DFT results

Crystal & Case & Functional & Remark & Energy above the polar Pca2_1 film [meV per formula unit] \\
\hline
polar orthorhombic Hf0.5Zr0.5O2 (space group 29) with cation-site Lu at 6.25% and compensating O vacancies on 1.56% of the O sublattice & epitaxially strained to the (001) plane of the polar phase at 0% biaxial strain, in its own lowest-energy orientation, single Hf15Zr15Lu2O63 SQS & r2SCAN+rVV10 & not checked against measurements & 0.0 \\